DFT results

Ta2MoFe [Fm-3m, cubic], (110) surface plane, 4.4 Å thick film; MGGAC; density of states within about 0.2 eV of the Fermi energy: 0.911 states/eV per atom
CrRh4 [I4/m, tetragonal], (110) surface plane, 4.2 Å thick film; DFT-PBEsol; density of states within about 0.2 eV of the Fermi energy: 1.873 states/eV per atom; spin polarisation of the electronic states near the Fermi level: 21.04 %; highest spin moment of any atom: 2.064 μ_B